Simulation summary

Within r²SCAN+D3(BJ)-ATM, Pd$_{9}$AuSn$_{2}$ (space group P4/mmm) is found to have a mean density of states in a window of roughly ±0.4 eV centred on E$_{F}$ of 0.720 states/eV per atom.

Ba$_{3}$Ag$_{2}$Sn$_{2}$ (space group C2/m) was studied in mBEEF, where its computed E$_{g}$ equals 0.00 eV.

A sodium substitutional on calcium in Ca$_{2}$SiS$_{4}$ (space group Fddd) (1 in 8) was studied in LDA (remark: doubtful), where its total spin moment per cell equals 0.000 μ_B and its maximum local spin moment equals 0.000 μ_B.

Within r²SCAN+SOC, TiNbCSn (space group P-3m1) is found to have a mean density of states in a window of roughly ±0.4 eV centred on E$_{F}$ of 0.485 states/eV per atom.

A neutral indium-on-aluminum antisite defect (site 2 of 7) in InAl$_{7}$P$_{6}$As$_{2}$ (space group Cm) (32-atom cell, from the pure elements) was studied in PBEsol, where its E$_{form}$ equals 0.72 eV.

Within optB88-vdW, a film with its surfaces parallel to the (100) planes of Sc$_{4}$Ga$_{2}$O (about 8 Å thick (on the ordered crystal's own axes), with Y for the outermost Sc) is found to have a mean density of states in a window of roughly ±0.2 eV centred on E$_{F}$ of 0.669 states/eV per atom.

Within rev-vdW-DF2, a neutral Ir vacancy (next to 3 Ca and 6 Sn) in CaIrSn (space group P31m) (27-atom cell) is found to have a mean density of states in a window of roughly ±0.4 eV centred on E$_{F}$ of 0.572 states/eV per atom.

Within r²SCAN+SOC, Hf$_{3}$TaSe$_{8}$ (space group P2/m) (remark: doubtful: it includes the strain energy of another functional's geometry) is found to have an E$_{form}$ of -1.36 eV/atom.